Computed values

DFT (r2SCAN) run on CuNiSc (space group Cmcm) finished: L* (CIELAB colour) = 79, color coordinate a* = 2, colour coordinate b* = 0.00, CIELAB chroma C* = 2
DFT (r2SCAN) run on ZnAu₃Ca₂ (space group Cm) finished: L* (CIELAB colour) = 77, color coordinate a* = 1, colour coordinate b* = -9, CIELAB chroma C* = 9
DFT (r2SCAN) run on Al₆PtPd₅ (space group Immm) finished: L* (CIELAB colour) = 73, color coordinate a* = 35, colour coordinate b* = 21, CIELAB chroma C* = 40
DFT (r2SCAN) run on Mo₃W₁₃ (space group Amm2) finished: L* (CIELAB colour) = 80, color coordinate a* = -2, colour coordinate b* = 3, CIELAB chroma C* = 4